DFT results

Calculations on Al on In's site at the P core of the 90° Shockley partial in InP (F-43m) (Burgers vector 1/6⟨112⟩, line along ⟨110⟩, glide plane (111), core structure: glide set, with the double-period reconstruction, one defect per 16.7 Å of line) with r²SCAN yield a dNN(Al) at the dislocation core, q = 0 of 2.36 Å, a Loewdin partial charge of the aluminum atom at the dislocation core, for overall defect charge 0 of 0.42 e, a core-centre distance of the minimum-energy site, charge 0 of 6.5 Å and an excess Voronoi volume of its most stable site in the clean dislocation core, for charge state 0 of -3.4 %.